F-terminated m-HfO2(-111) (18.3 F nm⁻²), reaction Hf* + 4 F* + 2 CH3COOH(g) → Hf vacancy + HfF2(CH3COO)2(g) + 2 HF(g) at a top Hf atom (originally bonded to already come out onto the surface, 6.3 Å from its site, and has 6 F), in a rebuilt form of the surface, 1.31 nm² cell by ωB97M-V//r²SCAN+rVV10 (remark: r2SCAN+rVV10 missed its lab check on which materials etch; the surface has many rebuilt forms, and lower ones may exist; the surface is metastable, as it has a lower form) => overall reaction energy per removed atom 2.95 eV
α-AlF3(01-12) at its fivefold site, reaction Al* + 3 F* + 3 H2(g) → Al vacancy + AlH3(g) + 3 HF(g) at a top Al atom (originally bonded to 5 F), 1.92 nm² cell by ωB97M-V//r²SCAN+rVV10 (remark: r2SCAN+rVV10 missed its lab check on which materials etch) => overall reaction energy per removed atom 10.51 eV